NbPd2 in Immm (axes a < b < c) was studied in PBEsol + Boltzmann transport with electron-phonon scattering (remark: the same calculation in r2SCAN missed its lab check), where its ρ_a(295 K), phonon-limited equals 8.50 uOhm cm, its ρ_ph along the b axis at 295 K equals 9.46 uOhm cm, its c-axis phonon-limited resistivity at 295 K equals 19.3 uOhm cm, its phonon-limited electrical resistivity at 295 K from the direction-averaged conductivity equals 10.9 uOhm cm and its λ_mfp at 295 K, from ρλ/ρ_e-ph equals 7.71 nm.

Within RPBE + Boltzmann transport with electron-phonon scattering, SrMg in Pm-3m (remark: the same calculation in r2SCAN missed its lab check) is found to have a phonon-limited electrical resistivity at 295 K of 20.3 uOhm cm and a λ_mfp at 295 K, from ρλ/ρ_e-ph of 7.44 nm.